Crystal & Space group & Method & Magnetic moment [μB/atom] \\
\hline
CrPd5S & P4/mmm & r²SCAN & 0.00 \\
AgScPuS$_4$ & Imma, #74 & r²SCAN & 0.00 \\
YFe$_4$Si & Cmmm, #65 & r²SCAN & 0.00 \\
Y$_6$C$_3$Se$_2$ & C2/m, #12 & r²SCAN & 0.09 \\
Y$_6$Cu$_2$S & P2$_1$/c, #14 & r²SCAN & 0.16 \\
LiTlNpCl$_6$ & P$\bar{3}$1c, #163 & r2SCAN+rVV10 & 0.33 \\
Sc$_2$Co$_5$InB$_2$ & P4/mbm, #127 & r²SCAN & 0.02 \\
La$_3$YCo$_8$P$_8$ & P4/mmm, #123 & r²SCAN & 0.00 \\
FeCoP$_4$ & P2/m, #10 & r²SCAN & 0.00 \\
Mn3SnO8 & R-3m & r2SCAN+U & 0.00 \\
V$_5$Mn$_6$Ge & Cmmm, #65 & r²SCAN & 0.42 \\
Mn3 Na4 S8 U1 & R$\bar{3}$m, #166 & r²SCAN & 0.00 \\
KCuMnCl6 & C2 & r2SCAN+U+rVV10 & 0.56 \\
MnAu$_5$Zn$_6$ & Immm, #71 & r²SCAN & 0.35 \\
Eu$_2$PdGe & Amm2, #38 & r²SCAN & 3.55 \\
NbCoGa$_2$ & P4/mmm, #123 & r²SCAN & 0.00 \\
Li$_4$CoSnO$_6$ & C2, #5 & r2SCAN+U & 0.00 \\
Rb$_2$Co$_3$AcF$_{12}$ & R$\bar{3}$, #148 & r2SCAN+U & 0.56 \\
Au3O4 & P21/c & r²SCAN & 0.08 \\
ScTiO & P4/nmm & r²SCAN & 0.00 \\
NbCo$_7$ & Fm$\bar{3}$m, #225 & r²SCAN & 1.21 \\
CoNi$_5$Pt$_6$ & Cmmm, #65 & r²SCAN & 0.76 \\
TiNi9As2 & P4/mmm & r²SCAN & 0.07 \\
BaCo2(PO4)2 & R-3 & r2SCAN+U & 0.46 \\
MoMn$_2$ & Fd$\bar{3}$m, #227 & r²SCAN & 0.00 \\
Ga$_4$Cr$_2$O$_9$ & P$\bar{3}$c1, #165 & r2SCAN+U & 0.00 \\
Ni$_3$Cr$_2$O$_8$ & C222$_1$, #20 & r2SCAN+U & 0.00 \\
ScZr$_2$In & Cmcm, #63 & r²SCAN & 0.00 \\
CaMnO(AsO$_4$) & P2$_1$2$_1$2$_1$, #19 & r2SCAN+U & 0.50 \\
copper monofluorophosphate & P$\bar{1}$, #2 & r²SCAN & 0.00 \\
Sr3Mn2TcO9 & P-3m1 & r2SCAN+U & 0.39 \\
Y5Co4 & C2/m & r²SCAN & 0.00 \\